DFT results

formula & symmetry & case & method & remark & result \\
\hline
Al4CrPt2 & C2/m & substitutional Ge on the Al site (Ge_Al) (11-fold site), 1 out of 24 & rev-vdW-DF2 & - & density of states within about 0.4 eV of the Fermi level 0.271 states/eV per atom; spin polarisation near the Fermi level 2.41 %; net spin moment of the cell 0.108 μB; largest spin moment on one atom 2.797 μB \\
Mo2Si5C7 & R3m & P substituting for Si (site 4 of 5), 20% P & DFT-r2SCAN & - & lattice constant a 3.076 Å; lattice constant c 55.87 Å; mean distance from the doped site to its 4 nearest neighbours 1.850 Å; change in volume per atom -1.098 % \\
Ca2Cu2Ga & - & (100) film, t ≈ 8 Å, outermost Ca atoms replaced with Ba & GAM & - & work function 2.29 eV \\
BiS3Sc & P21/m & - & DFT-HSE06 & - & theoretical widest gap near the Fermi level 1.957 eV; theoretical gap between filled and empty levels 1.957 eV \\
VPd & P4/nmm & (001) surface, 17.8 Å film & HISS & - & density of states within about 0.2 eV of the Fermi level 0.784 states/eV per atom \\
(11-20) F6InVZn surface & P312 & thickness t = 8.0 Å & PET-OMat-S (machine-learned potential) & - & surface energy 0.40 J/m² \\
Cd3STe2 & Imm2 & substitutional Br on the S site (Br_S), 1 out of 5 & TASK & - & theoretical widest gap near the Fermi level 1.775 eV; theoretical gap between filled and empty levels 0.000 eV \\
Cu3Sn & P63/mmc & Ir substituting for Sn, 1 in 6 & MS-B86bl & doubtful: it includes the strain energy of another functional's geometry & substitution energy 1.00 eV \\